Compound & Space group & Case & Method & Remark & γ_surf [J m-2] \\
\hline
Zn3TeSe2(33-1) surface & Cc & - & r²SCAN & - & 0.37 \\
NaNi4Zn8 & I4/mmm & (101) surface, no spin & r²SCAN & - & 1.41 \\
Ca3Hg(110) surface & Pnma & - & r²SCAN & - & 0.61 \\
Ti3N2 & R-3c & (11-26) surface & r²SCAN & - & 2.46 \\
KCaAl2F9 & C2221 & (001) surface & r²SCAN & perhaps lowered by a distortion & 0.64 \\
BaCu2S2 & I41/amd & (100) surface & r²SCAN & - & 0.37 \\
Fe8Co2Ga(40-1) surface & C2/m & - & r²SCAN & - & 2.46 \\
Zr3GaN(130) surface & Cmcm & - & r²SCAN & - & 1.77 \\
Co6GaGe(113) surface & P4/mmm & - & r²SCAN & - & 2.03 \\
Ca2Ga2Se2S3(102) surface & Pbca & - & r²SCAN & - & 0.42 \\
BaGeS3(001) surface & P21/c & - & r2SCAN+rVV10 & - & 0.55 \\
LiSr2Ni16(11-20) surface & R3m & - & r²SCAN & - & 1.73 \\
chalcopyrite ZnSiAs2(100) surface & - & - & r2SCAN+rVV10 & - & 1.05 \\
Y3ScO6 & R-3 & (0001) surface & r²SCAN & - & 1.42 \\
SrGa2Si2O8(010) surface & Pnma & - & r²SCAN & - & 0.96 \\
La2MgNi16(11-20) surface & R3m & - & r²SCAN & - & 1.87 \\